DFT results

bare Ir(111), band of the rock of CH3 bonded to Si (mixed with the antisymmetric Si-C stretch of CH3 bonded to Si; the 2nd highest in wavenumber of 3 such; 2 modes per cell) at the reacting site after the step SiMe3* → SiMe2* + Me* (earlier: SiMe3(NMe2) dissociates at its bond to NMe2), 1.0 nm² cell | r²SCAN+rVV10 (remark: such values missed their lab check in r2SCAN+rVV10; the product may have lower forms) | harmonic wavenumber of the band's lowest mode 734 cm-1 | harmonic wavenumber of the band's highest mode 740 cm-1
hydroxylated bixbyite Y2O3(111), with 3.1 bridging OH per nm², reaction O-H* + O-Y(MeCp)2* → (O)2Y(MeCp)* + MeCpH (later ligand exchange; following O-H* + Y(MeCp)3 → O-Y(MeCp)2* + MeCpH; the grafted Y is bonded to one O and one OH of the surface), 1.94 nm² cell | HSE06-D3(BJ)//r²SCAN+rVV10 (remark: the initial surface has a lower form) | computed gap of the thin slab with its surface states (before the step) 3.75 eV | highest occupied level of the slab (before the step, relative to vacuum) -5.37 eV | lowest unoccupied level of the slab (before the step, relative to vacuum) -1.62 eV
bare monoclinic HfO2(001), ordered monolayer of the carboxylic acid C12H25NO2 (R-COOH → RCOO* + H*, R = 11-aminoundecyl, H* on a surface anion), 3.79 molecules per nm², 1 per cell | rev-vdW-DF2 (remark: not checked against measurements; the surface may rebuild to a lower form; includes a rearrangement of the surface) | reaction energy per molecule (from the uncoated surface and the gas, negative if favourable) -3.34 eV | reaction energy per area (from the uncoated surface and the gas, negative if favourable) -12.7 eV/nm²
bare siloxane-reconstructed α-quartz SiO2(0001), etch step (*O)SiF3 + H2O(g) → *OH + SiF3(OH)(g) (H2O breaking the last Si-O back bond; once the site has reacted with 3 HF), 1.44 nm² cell | RPBE//r²SCAN+rVV10 (remark: not checked against measurements) | adsorption energy before reaction (negative if bound) -0.23 eV | reaction energy (from the separated reactants to the separated products) -0.21 eV | reaction energy (from the separated reactants to the separated products, at the best site found) -0.23 eV | reaction energy (from the separated reactants to the adsorbed products, before desorption) -0.29 eV | desorption energy of the gaseous product 0.08 eV
zircon (ZrSiO4), vacant Zr site, net spin 1 μB at charge -3 and 0 μB at charge -4 | HISS (remark: one charge is never the lowest (negative U); such values missed their lab check) | vertical emission energy if radiative (electron capture at charge -3) 3.21 eV | vertical photoionization energy (electron release from charge -4) 6.41 eV | vertical emission energy if radiative (hole capture at charge -4) 1.00 eV | vertical photoionization energy (hole release from charge -3) 4.21 eV
bare TiN(100), ordered monolayer of the sulfonic acid C4H10O3S (R-SO3H → RSO3* + ½ H2, R = butyl), 3.74 molecules per nm², 1 per cell | r²SCAN+rVV10 on rev-vdW-DF2 geometries (remark: not checked against measurements) | reaction energy per molecule (from the uncoated surface and the gas, negative if favourable) -3.19 eV | work function of the uncoated surface 2.79 eV
surface step MoF5* + SiI3* → MoF4* + SiFI3* on the silicon-terminated (110) face of Mo5Si3 | optB88-vdW//rev-vdW-DF2 (remark: the same calculation in rev-vdW-DF2 missed its lab check) | activation barrier from the separately adsorbed reactants 0.93 eV
molybdenum (Mo) (Im-3m), pair of substitutional silicon (replacing molybdenum) and interstitial oxygen atoms, 108-site supercell, 3.30 Å apart, sharing 2 host neighbours, O beside 4 Mo | r2SCAN | shortest O-Mo distance 1.94 Å
NiAl (Pm-3m), F-O pair (F off-centre on a vacant Ni site and O off-centre on a vacant Ni site), CsCl type structure, 108-site supercell, 2.57 Å apart, on lattice sites 2.86 Å apart, sharing no host neighbours, F beside 4 Al, O beside 4 Al and 1 Ni | PBEsol on rescaled r²SCAN geometries (remark: not checked against measurements; may include binding to the vacancies beside the guests; the interaction reaches far, so further shells and periodic images may matter) | binding energy (positive if they attract) 1.050 eV
F at the symmetric (11-23)[1-100] tilt GB in Ru (hcp), substituting for Ru, 1.21 solute atoms per nm² | r²SCAN + Landauer transport (remark: this method missed its lab check on pure metals' clean boundaries; may not be converged) | specific resistance added to the clean boundary's 0.050 fΩ m² | specific resistance 0.699 fΩ m² | mean electron reflection probability 54.9 % | Landauer conductance per area 0.7855 ×10¹⁵ S/m²
interstitial H near the interface of Al2O3 on Si(001), 0.0 Å into the amorphous Al2O3 from interface 2, the lower (001) face of Si against Al2O3, bonded to 1 Si at charge +1, bonded to 1 Si at charge -1 | HSE06 (remark: one site in one model; shallow levels aren't counted) | stable charge with the Fermi level at the VBM of Si 1 e | stable charge with the Fermi level at the CBM of Si -1 e
P42/nmc tetragonal Hf0.75Zr0.25O2, Al on 6.25% of cation sites, compensating O vacancies on 1.56% of O sites, stress-free, one quasi-random Hf23Zr7Al2O63 cell | r²SCAN+rVV10 (remark: the tetragonal cell is distorted, and is tetragonal only on average; the cell is held, and may deform if free) | mean Born effective charge of Al 3.09 e | mean Born effective charge of Hf 5.22 e | mean Born effective charge of Zr 5.30 e | mean Born effective charge of O -2.59 e
a single Si adatom on Al(110) | RPBE (remark: not checked against measurements) | adsorption energy from the free atom (negative if bound) -4.494 eV
amorphous InGaZnO_x (In/Ga/Zn molar ratio 1/3/2), Zn atom (bonded to 4 O; 2.50 Å from the defect) at interstitial H (charge -1; as a hydroxyl; nearest metals Ga at 2.4 Å, Zn at 2.5 Å, In at 2.6 Å, Zn at 2.8 Å and Zn at 2.8 Å) | LAK on r²SCAN geometries (remark: such values missed their lab check; a learned potential made the glass; metals trap two of the electrons, and in HSE06 such forms are almost never as stable as charge +1) | quadrupole coupling C_Q of ⁶⁷Zn -28.8 MHz
6-atom niobium cluster on the (0001) surface of titanium, lowest form found, unreacted with the surface | RPBE (remark: the same calculation in r2SCAN+rVV10 missed its lab check; the slab's magnetism may be an artefact) | binding energy per atom against isolated adatoms (positive if bound) 0.84 eV | energy to detach one atom as an isolated adatom 1.08 eV | energy per atom relative to the bulk metal 0.58 eV | binding energy per atom against free atoms (positive if bound) 5.80 eV | energy to split into adsorbed clusters of 4 and 2 atoms 0.96 eV | energy to split into adsorbed clusters of 3 and 3 atoms 0.76 eV
the reaction cyclo[CCH2CH2CHCHCH2CH2CH]* → cyclo[CCH2CHCHCHCH2CH2CH]* + H* on Al/Cu-terminated θ-CuAl2(101) | rev-vdW-DF2 | C-H distance in the transition state (breaking bond) 1.61 Å | magnitude of the transition state's imaginary frequency (rigid slab) 889 cm-1 | net Bader charge on the adsorbate in the transition state -1.50 e | zero-point correction to the forward barrier -0.19 eV